W/o-Hf0.5Zr0.5O2/W stack in short circuit ((001)-oriented Pca2_1 film, (110)-oriented metal), 8 cation planes thick, ordered alloy, bcc W strained to fit the film, abrupt single-domain model, polarization counted from cubic fluorite, with 1 O added for each outermost cation at its top interface, polarized away from the top interface, at the interface that the polarization points toward / r2SCAN+rVV10 (remark: not checked against measurements) / areal density of contacts from the film's O to the electrode's W 8.8 per nm² / shortest length of contacts from the film's O to the electrode's W 2.01 Å / mean length of contacts from the film's O to the electrode's W 2.08 Å / areal density of contacts from the film's Zr to the electrode's W 15.1 per nm² / shortest length of contacts from the film's Zr to the electrode's W 2.83 Å / mean length of contacts from the film's Zr to the electrode's W 3.27 Å